DFT results

| crystal | space group | method | remark | result | lab value |
|---|---|---|---|---|---|
| Bi3O6Sm | P21/c, no. 14 | HSE06 | 4f levels left out | calculated smallest valence-to-conduction band separation at the same k-point 3.45 eV; calculated band gap with SOC 3.28 eV | - |
| Ca6OSi2 | P21/c, no. 14 | HSE06 | - | calculated smallest valence-to-conduction band separation at the same k-point 1.15 eV | - |
| Bi2MgO6 | P42/mnm, no. 136 | r2SCANh | - | calculated smallest valence-to-conduction band separation at the same k-point 0.97 eV; crystal density 7.93 g/cc; decomposition energy (negative if stable) 21 meV per atom | optical gap = 1.61 eV (diffuse reflectance) |
| Cd3S4Zn | Pmn21, no. 31 | HSE06 | - | calculated smallest valence-to-conduction band separation at the same k-point 2.38 eV; crystal density 4.59 g/cc; decomposition energy (negative if stable) 5 meV per atom | - |